Simulation summary

CH3OH* dissociation to CH3O* + H* on CO/Mo(321) with 9.0 CO species/nm², periodic surface cell of 1.11 square nanometres / optB88-vdW//rev-vdW-DF2 (remark: the same calculation in rev-vdW-DF2 missed its lab check on clean surfaces' barriers; the layer has a lower arrangement that the search missed; the layer rearranges into a higher form than its reference, and a lower one may exist; the search may have missed a lower arrangement of the layer) / activation barrier from the adsorbed reactant 0.81 eV / energy of the transition state less that on the clean surface, both relative to the gas 0.32 eV